DFT results

r2SCAN+rVV10 run on cubic Fr₂KLaCl₆ [Fm-3m, #225] finished: volume = 36.9 Å^3/atom